HSE06-D3(BJ)//r²SCAN+rVV10 with a CCSD(T) cluster correction gives the etch step (*O)SiF3 + HCl(g) + H2O(g) → *OH + H2O(g) + SiClF3(g) (HCl breaking the last Si-O back bond, with H2O as the proton's relay; once the site has reacted with 2 HF) on OH-terminated SiO2(101) (α-cristobalite, single silanols, 4.9 OH nm⁻²) (1.63 nm² surface cell) (remark: r2SCAN+rVV10 missed its lab check on barriers; a higher saddle may lie on the way; the saddle covers only a later part of the step; the saddle covers only part of the step; the saddle may be that of another motion) a reverse barrier (from the adsorbed products) of 0.48 eV.